DFT results

* Sb_5/CoSi2(111) (bare, Si-Co-Si-terminated), lowest heaped or upright form: r2SCAN+rVV10 min. d(Sb–Sb), intracluster 2.88 Å, d_min(Co_surf) 2.57 Å, cluster charge by Bader (QTAIM) partitioning 0.38 e, total Hirshfeld spin moment of the cluster 0.0 μ_B, cluster–support adhesion energy, E_adh (gas-phase cluster fixed in the adsorbed geometry as reference, positive for binding) 10.03 eV
* ordered Hf0.5Zr0.5O2 in P-1, interstitial titanium, an ordered alloy: r2SCAN (remark: the spin is unsure; a lower state may be missing) unpaired-electron count n_unp at a net charge of -1 1, unpaired-electron count n_unp at a net charge of -2 0.0
* Ga-Zn-O in the amorphous phase (Ga:Zn at. ratio 2:1), O atom (bonded to 3 Ga; 3.99 Å from the defect) at interstitial H (charge -1; as H on metal; nearest metals Zn at 1.7 Å, Zn at 1.7 Å, Ga at 2.5 Å, Ga at 3.1 Å and Ga at 3.3 Å): HSE06 on r2SCAN geometries (remark: such values missed their lab check; a learned potential made the glass; usually not the lowest form at this charge; includes a lasting rearrangement of the glass) nuclear quadrupole coupling constant C_Q of ¹⁷O 5.43 MHz
* SiO2(101) (α-cristobalite, 4.9 single silanols/nm²), band of the torsion of OH bonded to Hf (the higher in wavenumber of 2 such; one mode per cell) at the reacting site after the step O-Hf(C5H5)(NMe2)(OH)* + H2O → O-Hf(C5H5)(OH)2* + HNMe2 (earlier: HfCp(NMe2)3 binds at O-H and loses NMe2 as HNMe2, then H2O replaces the grafted group's NMe2 with OH, releasing HNMe2), 1.6 nm² cell: r2SCAN+rVV10 (remark: not checked against measurements; the product may have lower forms; less sure, as it couples to atoms that were held) infrared intensity per cell for polarization perpendicular to the surface 62 km/mol
* reactant complex of the gas-phase addition Nb((CH3)3CN)(N(CH3)2)3 + CH3OH → Nb((CH3)3CNH)(N(CH3)2)3(CH3O), singlet: ωB97X-D3(BJ) S_rel (298 K, 1 bar, separated reactants as zero) -143.8 J/(mol K), net Hirshfeld charge on the first reactant moiety 0.06 e
* interstitial hydrogen near the interface between amorphous La2O3 and the underlying amorphous SiO2, 1.6 Å into the amorphous La2O3 from interface 2, bonded to 1 La + 1 O at charge +1, bonded to 3 La at charge -1: HSE06 (remark: one site in one model; a metastable level; the H stays a proton, with its electrons on the stack's own atoms; this method missed its lab check; includes rebonding) charge transition level above the a-La2O3 VBM for -1 → 0, at the fixed geometry of the initial charge state -0.17 eV, Franck-Condon relaxation energy in charge state 0 after the vertical transition from -1 2.44 eV, configuration-coordinate difference ΔQ between the 0 and -1 charge states 8.4 amu^½ Å
* aqueous oxidation of the Si-B bond of SiF3-BH3⁻ (a cluster model of boron-doped silicon) by peracetic acid, 3 further explicit waters, etchant at 1 mol/L, multistep oxidation: r2SCAN-D4/SMD//B3LYP-D4 (remark: this method missed its lab check) Gibbs free energy of activation ΔG‡ at 25 °C for the greatest climb from the reactants or any previously reached minimum 79.2 kJ mol⁻¹, log10 of the per-bond transition state theory rate in s⁻¹ at 25 °C in 1 M etchant -1.1
* an extra Zn atom in amorphous Mo2C, relaxed from the largest voids, mean over sites: r2SCAN (remark: this method missed its lab check; a learned potential made the glass; single hops understate the barrier to diffusion) lowest single-hop migration barrier 1.39 eV, dissolution energy at the saddle point of the lowest-barrier hop, relative to bulk Zn 2.96 eV